First-principles data

compound & symmetry & system & functional & remark & transition level above the bulk valence band (0/-1, in the bulk) [eV] \\
\hline
cubic Si & Fd3̄m & Pt dopant on the Si lattice site at the Shockley partial with 30° between its line and Burgers vector, Burgers vector 1/6⟨112⟩, line along ⟨110⟩, glide plane (111), core structure: glide set, with its core atoms paired along the line, one defect per 15.4 Å of line & HSE06 on r2SCAN geometries & not checked against measurements & 0.88 \\